Computed values

| Formula | System | Theory | Remark | Result |
|---|---|---|---|---|
| bare W(110) slab | reaction Mo(NtBu)2(NMe2)2 → Mo(NtBu)2(NMe2)* + NMe2* (Mo(NtBu)2(NMe2)2 = bis(tert-butylimido)bis(dimethylamido)molybdenum) at a full inhibitor layer of (dimethylamino)trimethylsilane (bound by SiMe3(NMe2) → SiC5H14N* + ½ H2; 2.0 per nm²), less one molecule per cell,, 1.48 nm² cell | rev-vdW-DF2//r2SCAN+rVV10 | not checked against measurements; the inhibitors move aside, over an unknown barrier | final-state energy with products adsorbed, relative to reactants at infinite separation -2.92 eV |
| Si22C22O33H66 supercell representing low-k OSG (SiCOH) with one terminal methyl per Si | reaction Si-CH3 + NH3 → Si-NH2 + CH4 of one molecule with one Si-CH3 bond, at one 1.84 Å bond picked for a low transition state, with the attacked Si bonded to 3 O and 1 C, and the leaving C to 3 H and 1 Si at angles of 110°, 111° and 113° to the bond | r2SCAN on r2SCAN+rVV10 geometries | the same calculation in r2SCAN+rVV10 missed its lab check on reaction energies; the glass is a bond-switching model | energy of reaction (referenced to the free gas and pristine glass, with the byproduct desorbed to the gas phase, negative when favorable) -0.77 eV |
| bond scission of adsorbed CHCHCHCO that gives CHCHCHC* and O* on copper (111) | - | optB88-vdW//rev-vdW-DF2 | not checked against measurements | reaction energy at infinite separation of the adsorbed species 0.64 eV |
| amorphous Si-O-C network in which 9% of the atoms are C and none are H (model stoichiometry Si42C10O64) | reaction Si-C + NH3 → Si-NH2 + H-C of one molecule with one Si-C bond, mean over 3 typical bonds | r2SCAN+rVV10 | this method missed its lab check on reaction energies; the glass is a bond-switching model | energy of the product minus that of the free molecule plus the empty glass 0.94 eV |
| the reaction BO* → B* + O* on Al/Co-terminated CoAl(110) | - | r2SCAN+rVV10//rev-vdW-DF2 | not checked against measurements; the slab's lower magnetic state isn't used | reaction energy at infinite separation of the adsorbed species 0.59 eV |
| amorphous HfO2 with 6.7 OH per nm² | reaction O-H* + HfI4 → O-HfI3* + HI at a full inhibitor layer of (dimethylamino)trimethylsilane (bound by SiMe3(NMe2) + H* → SiC3H9* + C2H7N; 2.5 per nm²), less one molecule per cell,, 1.19 nm² cell | rev-vdW-DF2//r2SCAN+rVV10 | not checked against measurements; one patch of a glass that a learned potential made | final-state energy with products adsorbed, relative to reactants at infinite separation -1.61 eV; ΔE_rxn (separated reactants → separated products) -1.22 eV |
| elementary step AlI2* + CuI* → AlI3* + Cu* on Al-terminated θ-CuAl2(001) | - | RPBE//rev-vdW-DF2 | this method puts whole depositions too far uphill; the surface itself rearranges | reaction energy at infinite separation of the adsorbed species 0.35 eV |
| amorphous SiO2 with 4.1 OH/nm² | reaction O-[C4H12NSi]* + HfCp(NMe2)3 → O-Hf(C5H5)(NMe2)2* + [C4H12NSi]NMe2 (HfCp(NMe2)3 = (cyclopentadienyl)tris(dimethylamido)hafnium) at a full inhibitor layer of bis(dimethylamino)dimethylsilane (bound by SiMe2(NMe2)2 + H* → SiC4H12N* + C2H7N; 2.1 per nm²), 1.45 nm² cell | HSE06-D3(BJ)//r2SCAN+rVV10 | not checked against measurements; one patch of a glass that a learned potential made; the slab has a lower form | final-state energy with products adsorbed, relative to reactants at infinite separation 0.70 eV; ΔE_rxn (separated reactants → separated products) -0.42 eV |
| scission of chemisorbed SiClI into adsorbed SiCl and adsorbed I on CsCl-type RuSi(110) with Ru/Si termination | - | optB88-vdW//rev-vdW-DF2 | not checked against measurements | reaction energy at infinite separation of the adsorbed species -0.30 eV |
| PH dissociation step (PH* → H* + P*) on PtSi(011) with Si termination in the b < a < c setting | - | optB88-vdW//rev-vdW-DF2 | not checked against measurements | reaction energy at infinite separation of the adsorbed species -0.26 eV |
| bare Ru(0001) slab | reaction Hf(OiPr)4 → C12H27HfO4* + H* (by C-H scission; Hf(OiPr)4 = tetraisopropoxohafnium) at a full inhibitor layer of (dimethylamino)trimethylsilane (bound by SiMe3(NMe2) → SiC5H14N* + ½ H2; 1.9 per nm²), 1.57 nm² cell | optB88-vdW//r2SCAN+rVV10 | not checked against measurements; the inhibitors move aside, over an unknown barrier | final-state energy with products adsorbed, relative to reactants at infinite separation -0.72 eV |
| the reaction (EtCp)* → cyclo[C(CHCH3)CHCHCHCH]* + H* on Al/Ir-terminated IrAl(110) | - | r2SCAN+rVV10//rev-vdW-DF2 | not checked against measurements | reaction energy at infinite separation of the adsorbed species -0.58 eV |
| reaction MoO(acac)2* → Mo(acac)2* + O* on Mo(110) | acac: acetylacetonate | r2SCAN+rVV10//rev-vdW-DF2 | this method puts whole depositions too far uphill | reaction energy at infinite separation of the adsorbed species -0.97 eV |
| splitting of Ti(CH3)Cl* into TiCl* and CH3* on the C54-TiSi2(111) surface with silicon as the outermost layer | - | r2SCAN+rVV10//rev-vdW-DF2 | this method puts whole depositions too far uphill | reaction energy at infinite separation of the adsorbed species -0.43 eV |
| bond scission of adsorbed CHOH that gives HCO* and H* on rhodium (211) | - | RPBE//rev-vdW-DF2 | not checked against measurements | reaction energy at infinite separation of the adsorbed species 0.07 eV |
| the reaction 2 NH2* → NH3* + NH* on Mo/N-terminated β-Mo2N(001) | - | RPBE//rev-vdW-DF2 | not checked against measurements; the program warned about an electronic state | reaction energy at infinite separation of the adsorbed species -0.04 eV |
| bond-breaking step that turns adsorbed CH2CCHCC into adsorbed CHCCHCC plus hydrogen adatom on Al/Rh-terminated RhAl(110) | - | RPBE//rev-vdW-DF2 | not checked against measurements | reaction energy at infinite separation of the adsorbed species -0.02 eV |
| H-terminated Si(001)-(2×1) stepped surface whose SB step edges are rebonded | reaction H* + H* → H2(g) (recombinative desorption) at two neighbouring rebonded atoms at a step's foot (Si-H and Ge-H), 4.73 nm² cell | r2SCAN+rVV10 | not checked against measurements | reaction energy to the separated products 2.01 eV; ΔE(ads. products), pre-desorption reaction energy 1.97 eV; desorption energy of the gas-phase product 0.04 eV |
| bond scission of adsorbed CH3C(CH)OH that gives CH3C(CH)O* and H* on iridium (211) | - | r2SCAN+rVV10//rev-vdW-DF2 | not checked against measurements | reaction energy at infinite separation of the adsorbed species -0.71 eV |
| HfSiO4 (amorphous) | reaction Hf-O + HCl → Hf-Cl + H-O of one molecule with one Hf-O bond, at one 2.24 Å bond picked as typical, with the attacked Hf bonded to 6 O, and the leaving O to 1 Si and 2 Hf at angles of 104° and 127° to the bond | PBE0-D3(BJ) on r2SCAN+rVV10 geometries | the same calculation in r2SCAN+rVV10 missed its lab check on reaction energies; a learned potential made the glass; other bonds change too; the search is unsure in glasses with a metal; the molecule splits at another bond first; the attacked bond doesn't fully break | energy of the product minus that of the free molecule plus the empty glass 0.44 eV |
| clean GaN(000-1)-(2×2) with Ga adatoms | reaction HCl(g) → Cl* + H* (dissociative adsorption; Cl goes to the Ga adatom and H to the N rest atom) at an adatom and the nearest rest atom (bare Ga and bare N), 1.05 nm² cell | rev-vdW-DF2//r2SCAN+rVV10 | not checked against measurements | energy of reaction, from isolated reactants to product -3.60 eV |
| the reaction SiI2OCH(CH2N(CH3)2)(CH3)* → SiIOCH(CH2N(CH3)2)(CH3)* + I* on Ni-terminated δ-Ni2Si(100) (axes b < a < c) | - | optB88-vdW//rev-vdW-DF2 | not checked against measurements | reaction energy at infinite separation of the adsorbed species -0.45 eV |
| CH3CCH* → CH3CC* + H* on the Si-terminated CoSi2(111) surface | - | RPBE//rev-vdW-DF2 | not checked against measurements | reaction energy at infinite separation of the adsorbed species 0.77 eV |
| scission of surface-bound CHCN into surface-bound CH and CN on Co(0001) | - | RPBE//rev-vdW-DF2 | not checked against measurements | reaction energy at infinite separation of the adsorbed species -0.31 eV |
| otherwise bare Si(001)-2×1 with one P atom in the nearest like top site that isn't bonded to the site | reaction SiH3* → SiH2* + H* (decomposition of an adsorbed fragment; the group's H moves to a surface Si atom that is three or more bonds from its site, and its Si atom bonds to a surface Si atom that is two bonds from its site) at the two atoms of one dimer (Si-SiH3 and Si-H), 2.36 nm² cell | r2SCAN+rVV10 | not checked against measurements; a bare dimer is flat rather than buckled in some state | ΔE_rxn -0.69 eV; reaction energy into the product at the optimal site identified -0.90 eV |
| otherwise H-terminated Si(110) | reaction AsH2* + H* → AsH* + H2(g) (elimination from an adsorbed fragment; the group's H leaves with the other site's H) at two bonded surface atoms (Si-AsH2 and Si-H), 1.25 nm² cell | HSE06-D3(BJ)//r2SCAN+rVV10 | not checked against measurements | reaction energy (to the separated products, at the best site found) 1.44 eV |
| reaction Al(CH3CH(CH3)O)(N(CH3)2)2* → Al(CH3CH(CH3)O)(N(CH3)2)* + N(CH3)2* on Al-terminated γ-TiAl(110) | - | RPBE//rev-vdW-DF2 | this method puts whole depositions too far uphill | reaction energy at infinite separation of the adsorbed species -0.09 eV |
| elementary step Ru(CH3)Cl3* + * → RuCl3* + CH3* on Al-terminated RuAl(100) | - | r2SCAN+rVV10//rev-vdW-DF2 | this method puts whole depositions too far uphill; a bond is so stretched that an adsorbate may be little more than its pieces | reaction energy at infinite separation of the adsorbed species 0.51 eV |
| CH3O* → HCHO* + H* on the Si-terminated Mo3Si(110) surface | - | RPBE//rev-vdW-DF2 | not checked against measurements | reaction energy at infinite separation of the adsorbed species 0.99 eV |
| bare TiN(100) | reaction MoO2Cl2 → MoO2Cl2* (between the inhibitors) at a full inhibitor layer of pivalic acid (bound by tBuCOOH → C5H9O2* + ½ H2; 3.9 per nm²), less one molecule per cell,, 1.78 nm² cell | r2SCAN+rVV10 | not checked against measurements | final-state energy with products adsorbed, relative to reactants at infinite separation -3.08 eV |
| the reaction HMe-amd* → Me-amd* + H* on Al/Ni-terminated NiAl(110) | HMe-amd: N,N'-dimethylacetamidine, Me-amd: N,N'-dimethylacetamidinate | RPBE//rev-vdW-DF2 | not checked against measurements | reaction energy at infinite separation of the adsorbed species -0.73 eV |
| OSiO* dissociation to SiO* + O* on Si-terminated IrSi(011) (cell axes ordered b < a < c) | - | r2SCAN+rVV10//rev-vdW-DF2 | not checked against measurements | reaction energy at infinite separation of the adsorbed species 1.31 eV |